Computed values

crystal & space group & system & method & remark & inverse-square step repulsion constant A (A/w² contribution to the step energy per length at separation w) [meV Å] \\
\hline
W (tungsten) & Im$\bar{3}$m & ledge along [$\bar{1}$11] on the (211)-oriented surface, 1 ML high, unreconstructed & RPBE on rescaled PBEsol geometries & not checked against measurements; not converged with the slab's thickness or the k-mesh; not resolved from the numerical error & -465 \\